| crystal | system | method | remark | electron affinity (mean of both faces) [eV] | calculated band gap (counting any surface states) [eV] |
|---|---|---|---|---|---|
| a free-standing (111) film of 5 cation layers cut from monoclinic (P21/c) ZrO2 | with 3 HCl taken up on each face per 49 Å² cell | r2SCAN+rVV10 | not checked against measurements; sensitive to the arrangement of H; the k-mesh can miss a band edge | 4.69 | 3.4 |